DFT results

TmCuGe (space group P63/mmc) by DFT-r2SCAN → interband ε2 (0.5 eV) 8.3, interband ε2 (0.75 eV) 7.4, interband ε2 (1 eV) 47, interband ε2 (1.25 eV) 40, interband ε2 (1.5 eV) 24, interband ε2 (2 eV) 24
Y4GeSe3 (space group Cmmm) by DFT-r2SCAN → interband ε2 (3 eV) 6.1, interband ε2 (5 eV) 6.9
V5Ru2Ir (space group I4/mmm) by DFT-r2SCAN → interband ε2 (0.5 eV) 78, interband ε2 (0.75 eV) 46, interband ε2 (1 eV) 36, interband ε2 (1.25 eV) 35, interband ε2 (1.5 eV) 45, interband ε2 (2 eV) 36
AgPd3O6 (space group Cmmm) by DFT-r2SCAN → interband ε2 (3 eV) 14, interband ε2 (5 eV) 5.5